CaFI [P4/nmm] was studied in PBEsol, where its Voigt–Reuss–Hill shear modulus equals 14.13 GPa, its isotropic Young's modulus in the Voigt–Reuss–Hill (VRH) scheme equals 34.13 GPa, its elastic stiffness c11 equals 79.14 GPa, its elastic stiffness c12 equals 11.62 GPa and its elastic stiffness c13 equals 7.90 GPa.